1. GaF3(01-12) at its fivefold site, reaction Ga* + CO(g) → Ga(CO)* at a top Ga atom (originally bonded to 5 F), 2.01 nm² cell: rev-vdW-DF2//r2SCAN+rVV10 (remark: not checked against measurements) reaction energy ΔE for taking up the ligand -0.82 eV
2. fluorinated monoclinic HfO₂(1̄11) surface at a F coverage of 18.3 nm⁻², reaction Hf(acnac)2* + F* + Hacnac(g) → Hf(acnac)3* + HF(g) (acnac = 4-iminopent-2-en-2-olate) at a top Hf atom (originally bonded to 6 F; already out on the surface, 6.3 Å from its lattice site), restructured surface, 1.31 nm² supercell: RPBE//r2SCAN+rVV10 (remark: not checked against measurements; crowded by its periodic images; includes a rearrangement of the surface; the surface has many rebuilt forms, and lower ones may exist; the surface is metastable, as it has a lower form) reaction energy ΔE for taking up the ligand 1.88 eV